Calculated properties

Within r2SCAN meta-GGA, CuInGeS4 in I-4, tetragonal (remark: without LO-TO splitting) is found to have a highest phonon wavenumber at q = 0 (without LO–TO splitting) of 382 cm⁻¹. TaZr3CN3 in P4mm, tetragonal was studied in DFT (PBEsol) (remark: without LO-TO splitting), where its highest phonon wavenumber at q = 0 (without LO–TO splitting) equals 601 cm⁻¹. Within DFT (PBEsol), SrCuGe in P63/mmc, hexagonal (remark: without LO-TO splitting) is found to have a highest phonon wavenumber at q = 0 (without LO–TO splitting) of 229 cm⁻¹. ScAl2N3 in I-4m2 (at 10 GPa) was studied in DFT (PBEsol) (remark: without LO-TO splitting), where its highest phonon wavenumber at q = 0 (without LO–TO splitting) equals 786 cm⁻¹. Within r2SCAN meta-GGA, Al6As5Sb in P-4m2, tetragonal (external pressure of 3 GPa) (remark: without LO-TO splitting) is found to have a highest phonon wavenumber at q = 0 (without LO–TO splitting) of 401 cm⁻¹. Within r2SCAN meta-GGA, CaPdNiP2 in I-4m2, tetragonal (uniaxial strain ε = +3.6% along [001]) (remark: without LO-TO splitting) is found to have a highest phonon wavenumber at q = 0 (without LO–TO splitting) of 354 cm⁻¹. PbCdSn2Se4 in P2/m, monoclinic (uniaxial strain ε = +0.75% along [100]) was studied in r2SCAN meta-GGA (remark: without LO-TO splitting), where its highest phonon wavenumber at q = 0 (without LO–TO splitting) equals 153 cm⁻¹. full-Heusler MnCo2Al was studied in PET-OMat-S (machine-learned potential) (remark: without LO-TO splitting), where its highest phonon wavenumber at q = 0 (without LO–TO splitting) equals 347 cm⁻¹.